Simulation summary

## ZnV₂O(PO₄)₂ (Pnma, no. 62)
r2SCAN+U results
C44: 29.3 GPa
C55: 53.8 GPa
C66: 48.8 GPa

## BaP₂ (P2₁/c, no. 14)
r2SCAN+rVV10 results
C11: 76.6 GPa
C12: 26.9 GPa
C13: 24.3 GPa
C22: 60.4 GPa
C23: 23.6 GPa
C33: 96.0 GPa

## AlPSe₂S₂ (P1, no. 1)
r2SCAN+rVV10 results
C24: -4.4 GPa
C25: -0.9 GPa
C26: 1.9 GPa
C34: -0.4 GPa
C35: -4.1 GPa
C36: -0.2 GPa

## SrPdCu (P-6m2, no. 187)
r2SCAN results
C11: 114 GPa
C12: 64.4 GPa
C13: 37.4 GPa
C33: 70.4 GPa
C44: 25.6 GPa

## β-chromium(III) phosphate
r2SCAN+U results
C44: 112 GPa
C55: 108 GPa
C66: 78.7 GPa

## Ca₂ZnSi (P2₁/m, no. 11)
r2SCAN results
C11: 83.3 GPa
C12: 27.6 GPa
C13: 21.9 GPa
C22: 101 GPa
C23: 32.1 GPa
C33: 65.3 GPa

## BaB₂Te₂S₆ (P-1, no. 2)
r2SCAN+rVV10 results
C45: -1.6 GPa
C46: 1.9 GPa
C56: 0.9 GPa

## Mg7Bi (Fm-3m)
r2SCAN results
C11: 65.9 GPa
C12: 29.5 GPa
C44: 22.5 GPa